Calculated properties

| compound | system | theory | remark | number of free holes per dopant | calculated band gap of the undoped host [eV] |
|---|---|---|---|---|---|
| 2H-MoS2 (P63/mmc) with V on 3.12% of the Mo sites (5.8×10²⁰ cm⁻³) | bulk layered crystal, periodic array of neutral dopants, at the undoped r2SCAN+rVV10 lattice, no spin-orbit coupling | HSE06 on r²SCAN+rVV10 geometries | not checked against measurements | 1 | 1.489 |
| Ge-doped AlAs (F-43m, 6.25% of As sites substituted, 1.4×10²¹ cm⁻³) | periodic array of neutral dopants, at the undoped r2SCAN lattice, no spin-orbit coupling | HSE06 on r²SCAN geometries | not checked against measurements | 1 | 2.085 |